Computed values

DFT-PBEsol run on Mo [Im-3m], in tension along [211], other stresses relaxed finished: tensile stress (true) at 1% extension = 3.01 GPa, tensile stress (true) at 2.5% extension = 7.14 GPa, tensile stress (true) at 5% extension = 13.1 GPa, tensile stress (true) at 7.5% extension = 17.9 GPa, tensile stress (true) at 10% extension = 21.8 GPa, tensile stress (true) at 12.5% extension = 24.3 GPa
r²SCAN ΔSCF on r²SCAN+rVV10 geometries run on α-cristobalite SiO2(101) with 4.9 single silanols per nm², C atom (in C2H7HfO2; bonded to 3 H and O; one of 2 alike) of the adsorbed product of the step O-Hf(OMe)3* → O-HfH(OMe)2* + H2C=O (earlier: Hf(OMe)4 monomer binds at O-H and loses OMe as MeOH), coverage 0.61 per nm² (remark: not checked against measurements; the product may have lower forms) finished: shift in carbon 1s binding energy from that of C bonded to 3 H and O in vapor-phase hafnium tetramethoxide = -0.17 eV, initial-state part of the C 1s shift (relative to C bonded to 3 H and O in gaseous Hf(OMe)4) = 0.46 eV, final-state (screening) part of the C 1s shift (relative to C bonded to 3 H and O in gaseous Hf(OMe)4) = -0.63 eV
DFT (r2SCAN) run on diffusion of the Al vacancy along the coincidence interface of IrAl(110) with Ta-terminated WC-type TaN(0001), matched at 9:16 surface cells, rotated by 5.9°, TaN strained by -0.4% and -4.2% (remark: this method missed its lab check; an idealized interface; the vacancy's energy stays off the bulk's even in the second layer) finished: segregation energy relative to the same defect in bulk IrAl (negative = favourable) = 0.97 eV
optB88-vdW run on MoOCl4 on clean C54-TiSi2(001), coverage 0.64 per nm², reacted: split into MoCl2 (on Si and Ti), O (on Si and Ti) and 2 × Cl (on Ti), 1 Mo-O and 2 Mo-Cl bonds opened (remark: not checked against measurements; the thin slab distorts; the surface is metastable, as it has a lower form; other products may be lower) finished: adsorption energy of the reacted state relative to the gas-phase molecule (negative if exothermic) = -7.33 eV
ωB97M-V//ωB97X-D3(BJ) run on gaseous 2-C4F8, name: (E)-octafluoro-2-butene finished: first vertical ionization energy = 11.37 eV, IE_ad = 10.70 eV
hybrid DFT (HSE06) run on C [Fd-3m], Al on C's site, charge 0, spin 1/2, about C3v symmetry, nucleus: Al with 4 C at 1.77 to 1.84 Å, part of the defect, 1.84 Å from the atom with the most spin (remark: the isotropic part lacks core polarization) finished: ²⁷Al Fermi contact coupling A_iso = -43.6 MHz, ²⁷Al anisotropic hyperfine constant b (A∥ = a + 2b) = 24.4 MHz
r²SCAN+rVV10 run on MoO2Cl2(ads) on clean Ti(0001), coverage 0.84 per nm², intact (remark: partly dissociated, with a bond stretched by over 18%; the slab's magnetism is unchecked; the slab's magnetism is probably much exaggerated) finished: shortest Mo(adsorbate)-Ti(surface) bond length = 2.43 Å, shortest Cl(adsorbate)-Ti(surface) bond length = 2.55 Å, shortest O(adsorbate)-Ti(surface) bond length = 1.95 Å, largest Mo-O bond length change, adsorbed minus free molecule = 0.430 Å, largest Mo-Cl bond length change, adsorbed minus free molecule = 0.242 Å
DFT (r2SCAN) run on intermetallic ZrRhSn [P-62c], r2SCAN structure finished: average carrier speed at the Fermi level = 2.77 ×10⁵ m/s
HSE06 (partly with r²SCAN force constants) + T-matrix and Boltzmann transport run on 3C-SiC [F-43m], Be on C's site, neutral, 2 unpaired electrons, 1e20 defects/cm³ (remark: the same calculation in r2SCAN missed its lab check; leaves out scattering by the defect's spin or reorientation; from a small supercell, whose images affect the defect strongly) finished: average phonon-defect scattering rate at 2 THz due to force-constant changes only = 1.5 ns⁻¹, average phonon-defect scattering rate at 3 THz due to force-constant changes only = 13 ns⁻¹, average phonon-defect scattering rate at 4 THz due to force-constant changes only = 120 ns⁻¹, average phonon-defect scattering rate at 6 THz due to force-constant changes only = 290 ns⁻¹, average phonon-defect scattering rate at 8 THz due to force-constant changes only = 210 ns⁻¹, average phonon-defect scattering rate at 12 THz due to force-constant changes only = 130 ns⁻¹
r²SCAN+rVV10//rev-vdW-DF2 run on the reaction ZnI* + H* → Zn* + HI* on Cu(111) (remark: the same calculation in rev-vdW-DF2 missed its lab check; a lower minimum lies just before the saddle; only an estimate, as no saddle converged) finished: barrier height from the separately adsorbed reactants = 1.77 eV
DFT (r2SCAN) run on amorphous InGaO_x (In/Ga = 3/1), In atom (bonded to 6 O at 2.09 to 2.21 Å), defect-free, quenched sample 1 (remark: such values missed their lab check, which had only other elements; a learned potential made the glass) finished: ¹¹⁵In quadrupolar coupling constant C_Q = 137 MHz, asymmetry η_Q of the quadrupole coupling tensor = 0.40
transition-state theory on rev-vdW-DF2//r²SCAN+rVV10 (no better than guessing on published processes) run on bare Mo(110) versus amorphous SiO2 with 4.1 OH per nm², initial uptake of Mo(CO)6 after the inhibitor 1-hexyne (100 Pa; a full layer wherever it stays), precursor at 10 Pa (remark: this method missed its lab check on sticking probabilities; first steps on ideal surfaces, not a film's selectivity; one patch of a glass that a learned potential made; the slab has a lower form; this approach missed its lab check on selectivity; uptake on Mo(110) may be too low) finished: log10 of the uptake rate ratio of Mo(110) to SiO2 at 150 °C = -62.4, log10 of the uptake rate ratio of Mo(110) to SiO2 at 250 °C = -51.1, log10 of the uptake rate ratio of Mo(110) to SiO2 at 350 °C = -43.4
HSE06+rVV10 on r²SCAN+rVV10 geometries run on Na adatom on a free-standing 1H-WSe2 monolayer containing a single top-layer Se vacancy (remark: not checked against measurements) finished: E_b(top→bottom) through the sheet, referenced to the landing site = 6.28 eV, out-of-plane diffusion barrier across the sheet from the bottom side, from the landing site = 5.67 eV
DD-PBE0 on HSE06 geometries run on monoclinic ZrO2 [P21/c], Fe on Zr's site, charge +1, spin 5/2, about C1 symmetry, nucleus: Zr with 7 O at 2.04 to 2.29 Å, 3.15 Å from the atom with the most spin (remark: not checked against measurements) finished: C_Q(⁹¹Zr) = -22.5 MHz
DD-r²SCAN run on bixbyite In2O3 [Ia-3], F at an interstitial site paired with H at an interstitial site, in its lowest form at each charge (remark: the supercell may bias an open shell's anisotropy; not checked against measurements) finished: (dE_f/dε_∥)_min over orientations, (001) biaxial strain, tension positive, q = +1, E_F = E_VBM = -198 meV/%, maximum dE_f/dε over defect orientations for biaxial tensile strain in the (001) plane, q = +1, E_F at the VBM = -68 meV/%, strain derivative of the defect formation energy for uniaxial stress along [110] (tensile strain positive), charge state +1, E_F at the VBM, minimum over defect orientations = -82 meV/%, upper limit over orientations of the formation energy vs. tensile strain slope, uniaxial stress along [110], charge +1, Fermi energy at the valence band edge = 7 meV/%
HSE06-D3(BJ)//r²SCAN+rVV10 run on Si(100)-(2×1), with one H on each dimer atom, (benzene)(1,3-cyclohexadiene)ruthenium adsorbed, 1.18 nm² cell (remark: not checked against measurements) finished: energy change on adsorption of the intact molecule (negative if bound) = -0.71 eV
RPBE-D3//r²SCAN+rVV10 run on ZnEt2 adsorbed on bare rutile TiO2(110), coverage 0.87 per nm², intact (remark: not checked against measurements; depends on the slab's thickness; at best metastable, as a reacted form is lower in r2SCAN+rVV10) finished: adsorbate binding energy E_b (more negative = stronger binding) = -0.90 eV
optB88-vdW//rev-vdW-DF2 run on the reaction SiH2N(CH3)2* → SiHN(CH3)2* + H* on Si-terminated ZrSi2(021) (axes c < a < b) (remark: the same calculation in rev-vdW-DF2 missed its lab check) finished: activation barrier relative to the adsorbed reactant = 0.57 eV
DFT (r2SCAN) run on an O vacancy holding one H in amorphous In-Ga oxide (In:Ga = 1:1), Fermi level at the conduction band minimum, against ½O2 and ½H2 (remark: a learned potential made the glass; not checked against measurements) finished: SD of E_form over sites (charge state +1) = 0.37 eV
r²SCAN+rVV10 run on rhombohedral InSe, As at an interstitial site finished: nearest-neighbour As–Se distance, charge state +1 = 2.47 Å, nearest-neighbour As–In distance, charge state 0 = 2.54 Å, nearest-neighbour As–In distance, charge state -1 = 2.52 Å
DFT (r2SCAN) run on amorphous Ga2O3, O atom (bonded to 4 Ga at 1.86 to 2.13 Å), defect-free, quenched sample 1 (remark: such values missed their lab check; a learned potential made the glass) finished: NQCC C_Q for ¹⁷O = 3.06 MHz, asymmetry η_Q of the quadrupole coupling tensor = 0.68
LAK on r²SCAN geometries run on amorphous In-Ga-Zn oxide (In:Ga:Zn = 3:1:2), In atom (bonded to 5 O; to 6 O without the defect; 3.65 Å from the defect) at an O vacancy holding two H (charge 0; as two H on metals; the missing O was bonded to 4 In; nearest metals In at 1.9 Å, In at 2.2 Å, In at 2.4 Å, In at 2.4 Å and Ga at 3.4 Å) (remark: such values missed their lab check, which had only other elements; a learned potential made the glass) finished: ¹¹⁵In quadrupolar coupling constant C_Q = 107 MHz
r²SCAN+rVV10 run on Si32P4O74 model of phosphosilicate glass with one phosphorus atom per eight silicon atoms, reaction Si-O + H2O → Si-OH + H-O of one molecule with one Si-O bond, at one 1.62 Å bond picked as typical, with the attacked Si bonded to 4 O, and the leaving O to 2 Si at an angle of 148° to the bond (remark: this method missed its lab check on reaction energies; the glass is a bond-switching model) finished: reaction energy relative to the gas-phase molecule and the pristine glass (negative = exothermic) = 0.41 eV
RPBE run on single Mo adatom on the Ru(0001) surface whose outermost layer is one-quarter Bi (remark: the same calculation in r2SCAN+rVV10 missed its lab check on metal adatoms; the adatom is metastable, as it's lower once it enters or rearranges the surface; the clean slab's structure differs between functionals; the added element's arrangement is assumed) finished: adatom adsorption energy, E_ads = E(slab+atom) − E(slab) − E(atom) = -4.284 eV
rev-vdW-DF2 run on Si-terminated TiSi(210) (lattice constants b < c < a) with adsorbed CH3NH2 (remark: this method missed its lab check on binding energies) finished: harmonic-oscillator adsorption free energy at 10 Pa, 200 °C = -0.13 eV, harmonic-oscillator adsorption free energy at 10 Pa, 300 °C = 0.11 eV, harmonic-oscillator adsorption free energy at 10 Pa, 400 °C = 0.35 eV
ωB97M-V//ωB97X-D3(BJ) run on gas-phase electron-impact dissociative ionization C2F5COF + e⁻ → CF3⁺ + CF2CFO + 2e⁻, parent molecule: pentafluoropropionyl fluoride finished: E_th (thermochemical, 0 K) = 12.52 eV
scalar-relativistic Hartree-Fock run on an isolated pair of neutral Br and Hg atoms, lowest electronic state found, head-on collision, by centre-of-mass energy (remark: not checked against measurements) finished: r_min(E = 1000 eV) = 0.706 Å, r_min(E = 3000 eV) = 0.516 Å
hybrid DFT (HSE06) run on wurtzite ZnO, Pt on the Zn site, charge +1, spin 1/2, about Cs symmetry, nucleus: Zn with 4 O at 1.96 to 2.01 Å, 3.05 Å from the atom with the most spin, mean of 2 alike (remark: the isotropic part lacks core polarization) finished: ⁶⁷Zn principal hyperfine coupling constant (smallest in magnitude) = -6.28 MHz, ⁶⁷Zn principal hyperfine coupling constant (intermediate in magnitude) = -7.05 MHz, zinc-67 hyperfine interaction along the principal axis of strongest coupling = -8.70 MHz
LC-ωPBE-D3(BJ)/SMD//B3LYP-D4 run on wet-etch step in which HCl in water breaks the Ge-O bond of the GeO2 cluster model GeCl2(OH)-OGeH3, 3 further explicit waters, etchant at 1 mol/L, its parts already together, associative path (remark: this method missed its lab check; the change with temperature is unreliable) finished: log10 of the pseudo-first-order Eyring rate constant per bond in s⁻¹ at 80 °C and 1 mol/L preassociated etchant = 5.0
r²SCAN+rVV10 run on a free-standing (001) film of 6 cation layers cut from polar orthorhombic (Pca21) HfO2, polar axis c, at -3% biaxial strain, with 1 × (OH⁻ added on the positive face and H⁺ added on the negative face) per 25 Å² cell (remark: not checked against measurements) finished: mean bond length in cation plane 1 from the P+ surface = 2.066 Å, mean bond length in cation plane 2 from the P+ surface = 2.107 Å, mean bond length in cation plane 3 from the P+ surface = 2.106 Å, mean bond length in cation plane 4 from the P+ surface = 2.106 Å, mean bond length in cation plane 5 from the P+ surface = 2.105 Å, mean bond length in cation plane 6 from the P+ surface = 2.075 Å
r²SCAN+rVV10 run on H-precovered GaN(0001), reaction site excepted, reaction SiH4(g) + NH2* → NH(SiH3)* + H2(g) (exchange with a surface group; the two bonds swap partners) at a surface Ga atom, H on three top atoms in four, a neighbouring Ga bears H, 1.05 nm² cell (remark: the saddle covers only a later part of the step; the surface rearranged as it relaxed) finished: Bader charge on the reacting N atom in the transition state = -1.69 e, Bader charge on the reacting Si atom in the transition state = 2.88 e
LAK on r²SCAN geometries run on amorphous In-Ga-Zn oxide (In:Ga:Zn = 2:1:2), O atom (bonded to 2 Ga and 2 Zn; 2.86 Å from the defect) at an O vacancy holding two H (charge 0; as two H on metals; the missing O was bonded to 3 In and 1 Ga; nearest metals Ga at 1.9 Å, In at 2.3 Å, In at 2.6 Å, In at 2.6 Å and Ga at 3.3 Å) (remark: such values missed their lab check; a learned potential made the glass) finished: NQCC C_Q for ¹⁷O = 2.27 MHz